DFT results

Crystal	Symmetry	System	Functional	Remark	Magnetization M [Bohr magnetons per atom]	experiment
Cr3SnO8	C2/m	+0.75% (001) biaxial strain	LDA	-	0.50	-
Mn2Al2PbSn	P4mm	-	PW91	-	0.55	-
Ba5EuAu20Zn2	Pmm2	-	PBE+U	-	0.25	-
PrHg2	P6/mmm	-	r2SCAN	not the ground state	0.83	-
NdLaI4	-	ultrathin sheet	HSEsol	-	0.74	-
SiNi6Al	P4/mmm	-	PBE	-	0.10	-
CrNiCl3Br3	R3	-	LDA	-	0.22	-
HfTa3Cr2C6	C2	ferromagnetic	r2SCAN	-	0.41	-
Cu2GaVSe4	I-4	on the lattice of Cu2GaAlSe4	r2SCAN	-	0.25	-
MgCo3Ti4O12	Im-3	-	PBE+U	-	0.45	-
MnRh2Ge	Fm-3m	constrained to the MnCo2Ge lattice	PBEsol	-	1.08	unstrained MnRh2Ge (L21, Fm-3m): saturation moment per atom = 1.07 μB (spontaneous magnetisation at 4.2 or 5 K)
NbTi2O6	P-3m1	-	r2SCAN+D3(BJ)-ATM	-	0.11	-
LiCr2InF8	I422	-2.4% (001) biaxial strain	LDA+U	-	0.67	-
HfVO4	I-4m2	relaxed from F222	LDA	-	0.15	-
LuLa6Ni3	P6_3mc	-	PBE	-	0.00	-
Nb2RuCo	P4/mmm	-	vdW-DF-cx	-	0.00	-